DFT results

monoclinic SnHgAg2Te2Se2 (space group C2) by r2SCAN+rVV10 → formation energy from the elements -0.20 eV per atom
eta-Mn3N2 (space group I4/mmm) by r2SCAN → total magnetic moment per atom 0.00 μ_B/atom
monoclinic SbO5P (space group C2/c), (100) face by HSE06, as a correction to r2SCAN+rVV10 → ionisation energy calculated with HSE06 10.44 eV, E_vac − EC (HSE06) 5.54 eV
C4H6O2N4 (space group Cmcm) by r2SCAN+rVV10 → formation energy from the elements -0.43 eV per atom
tetragonal Pd21Ge8 (space group I41/a), (101) face by r2SCAN → hydrogen adsorption energy calculated with the r²SCAN functional -0.45 eV, CO adsorption energy using the regularized-restored SCAN (r²SCAN) functional -1.592 eV, r2SCAN adsorption energy of H relative to that of CO 1.14 eV
MgZn7Se8 (space group F-43m), In on Zn's site by a hydrogen-like model (on r2SCAN's band mass) (remark: a hydrogen-like estimate) → deepest defect energy level above the VBM or below the CBM, whichever is closer (DFT-HSE06) 0.02 eV, HSE06 indium donor ionization energy 0.02 eV
monoclinic Ni3Fe3B2 (space group P21), (001) face by r2SCAN → surface energy per unit area 2.60 J/m2
orthorhombic CuSbS2 (space group Pnma), (001) face by r2SCAN → surface energy per unit area 0.18 J/m2